First-principles data

FeCo (110) deposited on LiBr (100) by r2SCAN+rVV10 with HSE06 band edges (remark: this method failed a lab check: a barrier's change between two metals on one substrate) -> E_c − E_F at the interface 2.52 eV, E_F − E_v at the interface 3.61 eV